Computed values

Formula; Case; Theory; Remark; Result
shorted metal-ferroelectric-metal structure of Pca2_1 HfO2(001) with Ta-terminated TaC(111) as top and bottom electrodes; d = 8 cation planes, B1-phase TaC strained to be commensurate with the film, one domain, abrupt junctions, P referred to the cubic fluorite parent phase; PBEsol on r²SCAN+rVV10 geometries; "the same calculation in r2SCAN+rVV10 missed its lab check; includes any change in the interface's bonding"; change in the electron barrier on polarization switching (pointing away from the electrode minus toward it) -0.57 eV
a shorted capacitor of tetragonal (P4mm) BaTiO3 (001) between VO2-ended SrVO3(001) electrodes; 17 cation planes thick, ending in BaO, cubic perovskite SrVO3 strained to fit the film, abrupt single-domain model; r²SCAN+rVV10; "this method missed its lab check; carriers spilled into the film in r2SCAN+rVV10, so barriers and fields reflect a pinned band edge, not the interface; includes any change in the interface's bonding"; "change in the electron barrier on polarization switching (pointing away from the electrode minus toward it) 0.62 eV; change in the electron barrier on polarization switching (pointing away from the electrode minus toward it, scaled to a thick film) 0.82 eV; effective screening length 0.105 Å"
shorted ferroelectric capacitor with P4mm KNbO3(001) meeting the terminal Ru plane of RuAl(001) at both interfaces; 17 cation-containing layers, KO facing the electrodes, RuAl of CsCl type strained into registry with the film, atomically abrupt, monodomain; RPBE on r²SCAN+rVV10 geometries; "the same calculation in r2SCAN+rVV10 missed its lab check; the electrode is strained by up to 5.8%; sensitive to the k-mesh; carriers spilled into the film in r2SCAN+rVV10, so barriers and fields reflect a pinned band edge, not the interface; includes any change in the interface's bonding"; change in the electron barrier on polarization switching (pointing away from the electrode minus toward it) 0.40 eV
ferroelectric orthorhombic (Pca2_1) HfO2(001) sandwiched between RuAl(110) electrodes under short-circuit conditions; 8 cation monolayers, single-domain state, abrupt contacts to CsCl-type RuAl strained onto the film, P defined relative to centrosymmetric cubic fluorite; PBEsol with a finer k-mesh on r²SCAN+rVV10 geometries; "the same calculation in r2SCAN+rVV10 missed its lab check; includes any change in the interface's bonding"; change in the electron barrier on polarization switching (pointing away from the electrode minus toward it) -0.41 eV
a shorted capacitor of polar (Pca21) Hf0.5Zr0.5O2 (111) between Ru(0001) electrodes; 6 cation planes thick, ordered alloy, hcp Ru strained to fit the film, abrupt single-domain model, polarization counted from cubic fluorite, with 1/4 O added for each outermost cation at its top interface, at the bottom electrode; RPBE on r²SCAN+rVV10 geometries; "the same calculation in r2SCAN+rVV10 missed its lab check; includes any change in the interface's bonding"; change in the electron barrier on polarization switching (pointing away from the electrode minus toward it) -0.19 eV
shorted ferroelectric capacitor with P4mm PbTiO3(001) meeting the terminal Ru plane of RuAl(001) at both interfaces; 17 cation-containing layers, PbO facing the electrodes, RuAl of CsCl type strained into registry with the film, atomically abrupt, monodomain; RPBE on r²SCAN+rVV10 geometries; "the same calculation in r2SCAN+rVV10 missed its lab check; the electrode is strained by up to 8.0%; includes any change in the interface's bonding"; change in the electron barrier on polarization switching (pointing away from the electrode minus toward it) -0.12 eV
wurtzite AlN(0001) thin film sandwiched between CoSi2(110) electrodes under short-circuit conditions; 8 cation monolayers, fluorite-structured CoSi2 epitaxially strained to the film, atomically sharp interfaces, single domain; PBEsol on r²SCAN+rVV10 geometries; "the same calculation in r2SCAN+rVV10 missed its lab check; includes any change in the interface's bonding"; change in the electron barrier on polarization switching (pointing away from the electrode minus toward it) -1.02 eV
shorted metal-ferroelectric-metal structure of Pca2_1 Hf0.5Zr0.5O2(001) with Ti-terminated TiB2(0001) as top and bottom electrodes; 8-cation-plane slab with ordered cations, TiB2 in the AlB2 structure epitaxially strained to the slab, atomically abrupt contacts, no domain walls, zero of polarization at cubic fluorite; PBEsol on r²SCAN+rVV10 geometries; "the same calculation in r2SCAN+rVV10 missed its lab check; a band edge is near the Fermi level in r2SCAN+rVV10, so carriers may spill into the film; includes any change in the interface's bonding"; change in the electron barrier on polarization switching (pointing away from the electrode minus toward it) 0.46 eV
short-circuited Cu(001)/Hf0.5Zr0.5O2(001)/Cu(001) capacitor with the film in the ferroelectric Pca2_1 phase; film thickness 8 cation planes, chemically ordered alloy, face-centered cubic copper strained in-plane to match the film, atomically sharp interfaces, single-domain state, P measured from cubic fluorite; PBEsol on r²SCAN+rVV10 geometries; "the same calculation in r2SCAN+rVV10 missed its lab check; includes any change in the interface's bonding"; change in the electron barrier on polarization switching (pointing away from the electrode minus toward it) -0.04 eV
wurtzite-phase AlN(0001) layer between two copper (110) contacts held at the same potential; tFE = 8 cation layers, Cu (FCC) strained to match the FE, single domain, abrupt metal/FE interfaces; PBEsol with a finer k-mesh on r²SCAN+rVV10 geometries; "the same calculation in r2SCAN+rVV10 missed its lab check; includes any change in the interface's bonding"; change in the electron barrier on polarization switching (pointing away from the electrode minus toward it) 1.07 eV
a shorted capacitor of tetragonal (P4mm) BaTiO3 (001) between TiN(001) electrodes; 17 cation planes thick, ending in TiO2, rock-salt TiN strained to fit the film, abrupt single-domain model; TASK on r²SCAN+rVV10 geometries; "the same calculation in r2SCAN+rVV10 missed its lab check; the electrode is strained by up to 6.1%; carriers spilled into the film in r2SCAN+rVV10, so barriers and fields reflect a pinned band edge, not the interface; includes any change in the interface's bonding"; change in the electron barrier on polarization switching (pointing away from the electrode minus toward it) 0.19 eV
short-circuited Mo(110)/Hf0.5Zr0.5O2(001)/Mo(110) capacitor with a polar Pca2_1 film; 8 cation planes thick, ordered alloy, bcc Mo strained to fit the film, abrupt single-domain model, polarization counted from cubic fluorite, with 1/6 O added for each outermost cation at its top interface, at the top electrode; r²SCAN+rVV10; "this method missed its lab check; includes any change in the interface's bonding"; "change in the electron barrier on polarization switching (pointing away from the electrode minus toward it) -0.08 eV; change in the electron barrier on polarization switching (pointing away from the electrode minus toward it, scaled to a thick film) -0.08 eV; effective screening length -0.006 Å"
short-circuited SrIrO3/BaTiO3/SrIrO3 (001) capacitor with a tetragonal P4mm film and IrO2-terminated electrodes; 17 cation planes with BaO outermost, SrIrO3 (Pm-3m perovskite) strained to the film's in-plane cell, sharp-interface monodomain model; PBEsol with a finer k-mesh on r²SCAN+rVV10 geometries; "the same calculation in r2SCAN+rVV10 missed its lab check; a band edge is near the Fermi level in r2SCAN+rVV10, so carriers may spill into the film; includes any change in the interface's bonding"; change in the electron barrier on polarization switching (pointing away from the electrode minus toward it) 0.70 eV
shorted MFM capacitor with a Pca21 ZrO2(001) ferroelectric layer and SrVO3(001) electrodes (VO2 termination); 8 cation planes thick, cubic perovskite SrVO3 strained to fit the film, abrupt single-domain model, polarization counted from cubic fluorite; PBEsol on r²SCAN+rVV10 geometries; "the same calculation in r2SCAN+rVV10 missed its lab check; the electrode is strained by up to 6.3%; an electrode reconstructed; sensitive to spin; includes any change in the interface's bonding"; change in the electron barrier on polarization switching (pointing away from the electrode minus toward it) -1.07 eV
shorted MIM structure with TiC(001) plates and a (001)-oriented P4mm BaTiO3 insulator; 17 cation planes thick, ending in TiO2, rock-salt TiC strained to fit the film, abrupt single-domain model; r²SCAN+rVV10; "this method missed its lab check; the electrode is strained by up to 8.2%; carriers spilled into the film in r2SCAN+rVV10, so barriers and fields reflect a pinned band edge, not the interface; includes any change in the interface's bonding"; "change in the electron barrier on polarization switching (pointing away from the electrode minus toward it) 0.77 eV; change in the electron barrier on polarization switching (pointing away from the electrode minus toward it, scaled to a thick film) 1.26 eV; effective screening length 0.162 Å"
shorted metal-ferroelectric-metal structure of Pca2_1 Hf0.5Zr0.5O2(001) with C-terminated TaC(111) as top and bottom electrodes; 8 cation planes thick, ordered alloy, rock-salt TaC strained to fit the film, single domain, polarization counted from cubic fluorite; PBEsol with a finer k-mesh on r²SCAN+rVV10 geometries; "the same calculation in r2SCAN+rVV10 missed its lab check; an electrode reconstructed; an interface reacted; includes any change in the interface's bonding"; change in the electron barrier on polarization switching (pointing away from the electrode minus toward it) -0.18 eV